Within DFT-PBE, the SrNi2As2(100) surface (space group I4/mmm, #139) (6.2-Å-thick slab) is found to have a γ_surf of 0.9 J m-2.

Within DFT (r2SCAN), the (110) surface of Co (space group Fm-3m) (7.5 Å film) (remark: doubtful: it includes the strain energy of another functional's geometry) is found to have a γ_surf of 2.8 J m-2. In the lab, Co (Fm-3m) shows a mean surface energy of 2.282 J/m² (high temperature, near melting point).

the beta-Ga2O3(001) surface (16.8-Å-thick slab) was studied in rev-vdW-DF2 (remark: doubtful: it includes the strain energy of another functional's geometry), where its γ_surf equals 1.4 J m-2.

The (010) surface of MgCdZn2O4 (space group Cm) (8.4 Å film) was studied in DFT-PBE, where its γ_surf equals 0.9 J m-2.

Within DFT (LDA), the ordered Ga0.5Al0.5Sb(010) surface (space group Cm, #8) (8.4-Å-thick slab) (remark: doubtful: it includes the strain energy of another functional's geometry) is found to have a γ_surf of 0.6 J m-2.

The (11-20) surface of Hf2P2S (space group P-3m1) (3.8 Å film) was studied in PET-OMat-S+D3(BJ) (machine-learned potential), where its γ_surf equals 0.9 J m-2.

the Ta2O5(100) surface (space group Cmmm, #65) (3.9-Å-thick slab) was studied in PW91 (remark: doubtful: it includes the strain energy of another functional's geometry), where its γ_surf equals 0.6 J m-2.

the ordered Hf0.5Zr0.5C(11-20) surface (space group R-3m, #166) (6.6-Å-thick slab) was studied in PET-OMat-S (machine-learned potential), where its γ_surf equals 3.1 J m-2.

Within MACE-MPA-0 (machine-learned potential), the (100) surface of TlGaSe2 (space group I4/mcm) (3.9 Å film) is found to have a γ_surf of 0.2 J m-2.

the TaMo5(010) surface (space group Cmmm, #65) (20.2-Å-thick slab) was studied in DFT-PBE, where its γ_surf equals 2.9 J m-2.

The (10-11) surface of Pd2Cu3 (space group R-3m) (7.0 Å film) was studied in PET-OMat-S (machine-learned potential), where its γ_surf equals 1.6 J m-2.

Within DFT-PBEsol, the (010) surface of W3Mo2 (space group Fmmm) (6.7 Å film) (remark: doubtful: it includes the strain energy of another functional's geometry) is found to have a γ_surf of 3.7 J m-2.